First-principles data

transition state for the gas-phase silylation reaction Ga(C2H5)3 + SiH4 → Ga(C2H5)2(SiH3) + C2H6, singlet path by ωB97X-D3(BJ) → magnitude of the imaginary frequency 1388 cm-1, Ga-H distance (additional bond between the two reactants) 1.67 Å, Ga-H Mayer bond order (additional bond between the two reactants) 0.28, total Hirshfeld charge on the first reactant's atoms 0.04 e